## BMe3 adsorbed on hydroxylated monoclinic ZrO2(-111), with 4.5 bridging OH per nm², intact molecule, surface coverage 0.75 nm^-2
ωB97M-V//r2SCAN+rVV10 results
remark: not checked against measurements; a bond of the surface opens
adsorption energy, negative when adsorption is favourable: -1.17 eV

## N2H4 adsorbed on Ru(0001) precovered with 0.6 cymene per nm², 1.59 nm² cell, cymene: p-cymene
optB88-vdW//rev-vdW-DF2 results
remark: the same calculation in rev-vdW-DF2 missed its lab check on clean surfaces
surface binding energy of the adsorbate, Eb (negative if bound): -1.42 eV

## W(NtBu)2(NMe2)2 adsorbed on bare Ir(111), intact molecule, surface coverage 0.63 nm^-2
vdW-DF2 results
remark: the same calculation in r2SCAN+rVV10 missed its lab check
adsorption energy, negative when adsorption is favourable: -1.59 eV

## H2O adsorbed on Ru/Si-terminated CsCl-type RuSi(110)
rev-vdW-DF2 results
remark: this method missed its lab check
surface binding energy of the adsorbate, Eb (negative if bound): -0.44 eV

## Al(CH₃)I₂* on Mo(111)
RPBE//rev-vdW-DF2 results
remark: the same calculation in rev-vdW-DF2 missed its lab check
surface binding energy of the adsorbate, Eb (negative if bound): -2.79 eV
formation energy w.r.t. Al(s) + CH₄(g) + HI(g) + H₂(g): -4.03 eV

## ZrCp(NMe2)3 adsorbed on bare Rh(111), intact molecule, surface coverage 1.01 nm^-2
rev-vdW-DF2 results
remark: the same calculation in r2SCAN+rVV10 missed its lab check
adsorption energy, negative when adsorption is favourable: -3.06 eV

## HfCl₄ on the fully Si–H terminated 4H-SiC(0001) surface, intact molecule, surface coverage 1.02 nm^-2
ωB97M-V//r2SCAN+rVV10 results
remark: not checked against measurements
adsorption energy, negative when adsorption is favourable: -0.41 eV

## SiMe2(NMe2)2 adsorbed on bare amorphous InGaZnO4, coverage 0.86 per nm², intact
rev-vdW-DF2//r2SCAN+rVV10 results
remark: not checked against measurements; one small patch, and a learned potential made the glass
adsorption energy, negative when adsorption is favourable: -1.73 eV

## NH₃ on AlN(10-10) where each outermost Al holds one NH₂ and each outermost N holds one H, intact molecule, surface coverage 1.08 nm^-2
rev-vdW-DF2//r2SCAN+rVV10 results
remark: not checked against measurements
adsorption energy, negative when adsorption is favourable: -0.32 eV

## BuPO3H2 adsorbed on α-cristobalite SiO2(101) with 4.9 single silanols per nm², intact molecule, surface coverage 0.61 nm^-2
HSE06-D3//r2SCAN+rVV10 results
remark: the same calculation in r2SCAN+rVV10 missed its lab check
adsorption energy, negative when adsorption is favourable: -1.44 eV

## Ta((CH3)3CN)(N(CH3)2)3 adsorbed on Si-terminated TaSi2(10-12)
r2SCAN+rVV10//rev-vdW-DF2 results
remark: the same calculation in rev-vdW-DF2 missed its lab check
surface binding energy of the adsorbate, Eb (negative if bound): -2.58 eV
formation energy w.r.t. Ta(s) + CH₄(g) + NH₃(g) + H₂(g): 6.29 eV

## adsorbed Si₂H₆ on unpassivated Ge(100) with a p(2×2) buckled-dimer reconstruction, intact molecule, surface coverage 0.78 nm^-2
HSE06-D3//r2SCAN+rVV10 results
remark: the same calculation in r2SCAN+rVV10 missed its lab check; at best metastable, as a reacted form is lower in r2SCAN+rVV10
adsorption energy, negative when adsorption is favourable: -0.74 eV